Computed values

compound	symmetry	functional	B/G ratio	P-wave velocity V_P [km s⁻¹]	S-wave velocity V_S [km s⁻¹]	Debye-averaged speed of sound [km s⁻¹]	Debye characteristic temperature [K]	minimum phonon thermal conductivity [W/(m·K)]
Se2S	C2	r2SCAN+rVV10	1.90	2.85	1.58	1.76	177	0.38